First-principles data

Formula, Functional, Result
Si(110) covered by TiSe, r²SCAN, energy per unit interface area 1.37 J/m^2
c-BN(110) covered by Ni4B3, r²SCAN, energy per unit interface area 4.14 J/m^2
Si(100) covered by LuB2, r²SCAN, energy per unit interface area 1.34 J/m^2
ZnS(001) covered by TiRh3, r²SCAN, energy per unit interface area 0.48 J/m^2
Ge(111) covered by Mo2N, r²SCAN, energy per unit interface area 1.24 J/m^2
AlN(000-1) covered by V2AlC, r²SCAN, energy per unit interface area 2.85 J/m^2
3C-SiC(110) covered by WC, r²SCAN, energy per unit interface area 3.08 J/m^2
ZnO(10-10) covered by VSn2, r²SCAN, energy per unit interface area 0.80 J/m^2
ZnO(10-10) covered by Re3B, r²SCAN, energy per unit interface area 2.47 J/m^2
Sc3Si5 on AlGaAs2(001), r²SCAN, energy per unit interface area 0.25 J/m^2
AlN(0001) covered by ErZn12, r²SCAN, energy per unit interface area 1.87 J/m^2
GaP(100) covered by ScIr2, r²SCAN, energy per unit interface area 0.20 J/m^2
YB2 on AlN(0001), r²SCAN, energy per unit interface area 1.66 J/m^2
WGe2 on 4H-SiC(000-1), r²SCAN, energy per unit interface area 2.04 J/m^2
6H-SiC(0001) covered by Tm, r²SCAN, energy per unit interface area 0.46 J/m^2
"Si(100) covered by IrSi, with Ba segregation", r²SCAN, energy per unit interface area 1.10 J/m^2
AlP(110) covered by HfH2, r²SCAN, energy per unit interface area 0.88 J/m^2
ScAl3 on Si(001), r²SCAN, energy per unit interface area 1.00 J/m^2
"Si(111) covered by YSi, with Se segregation", r²SCAN, energy per unit interface area 0.35 J/m^2
"Si(111) covered by NiSi, with Al segregation", r²SCAN, energy per unit interface area 1.04 J/m^2
SiGe(110) covered by ReO3, r²SCAN, energy per unit interface area -2.73 J/m^2
"Si(110) covered by SrSi, with Ga segregation", r²SCAN, energy per unit interface area 0.48 J/m^2
c-BN(110) covered by TaV2, r²SCAN, energy per unit interface area 2.82 J/m^2
AlP(110) covered by V, r²SCAN, energy per unit interface area 0.29 J/m^2
CdTe(001) covered by La3Sn7, r²SCAN, energy per unit interface area -0.55 J/m^2
6H-SiC(000-1) covered by ErGa2, r²SCAN, energy per unit interface area 1.59 J/m^2
β-Ga2O3(100) covered by Ag, r²SCAN, energy per unit interface area 1.29 J/m^2
4H-SiC(000-1) covered by LaC2, r²SCAN, energy per unit interface area 1.89 J/m^2
Si(111) covered by YGa2, r²SCAN, energy per unit interface area 0.40 J/m^2
3C-SiC(110) covered by Co2Si, r²SCAN, energy per unit interface area 2.40 J/m^2
Cu/Nb interface, r²SCAN, specific interface energy σ_int 0.506 J/m^2; ideal work of separation 3.273 J/m^2
"GdSi2 on Si(001), with segregated Ga", r²SCAN, energy per unit interface area 0.70 J/m^2